Calculated properties

At the PBEsol level, Cs$_3$F$_4$Na [Pm$\bar{3}$m] shows an average volume per atom of 24.3 Å³ per atom. At the PBEsol level, wurtzite ZnO [P63mc] (+3.6% biaxial strain in the (0001) plane, other dimensions held) shows a hole effective mass m$_h$* harmonically averaged over directions of 0.365 m0 and a mean biaxial stress (tension positive) of 10.29 GPa. Experiment gives unstrained ZnO (wurtzite, P63mc) a hole mass of 0.59 m_e (single value).